Calculated properties

Cl3Fe (P312), at 300 kelvin
functional: r²SCAN+U+rVV10
lattice thermal conductivity: 3.4 W/(m·K)
isotopically pure lattice thermal conductivity: 3.4 W/(m·K)
lattice thermal conductivity at a grain size of 100 nm: 2.6 W/(m·K)
lattice thermal diffusivity αL: 2.1 mm²/s
heat capacity at constant volume (Cv): 1.66 MJ/(m³ K)
mode-heat-capacity-weighted average anharmonic linewidth as a percentage of frequency: 2.9

AuF (P2_1/m), at 300 kelvin
functional: r²SCAN+rVV10
κph ∥ a: 2.3 W/(m·K)
lattice thermal conductivity along the b axis: 26 W/(m·K)
phonon thermal conductivity parallel to c: 3.6 W/(m·K)

GeSi (Pmma), at 600 K
functional: r²SCAN
lattice thermal conductivity: 31 W/(m·K)
isotopically pure lattice thermal conductivity: 33 W/(m·K)
lattice thermal conductivity at a grain size of 100 nm: 13 W/(m·K)
lattice thermal diffusivity αL: 16 mm²/s
heat capacity at constant volume (Cv): 1.86 MJ/(m³ K)
mode-heat-capacity-weighted average anharmonic linewidth as a percentage of frequency: 0.83

Ca3Cr3N5 (P-1), at 300 kelvin
functional: r²SCAN
κph ∥ a: 3.3 W/(m·K)
lattice thermal conductivity along the b axis: 2.9 W/(m·K)
phonon thermal conductivity parallel to c: 3.2 W/(m·K)